We ran ωB97X-D3(BJ) on gaseous SnF4(SMe2) (name: (dimethyl sulfide)tetrafluorotin) and found that its largest angle subtended at Sn by F and S is 176 deg.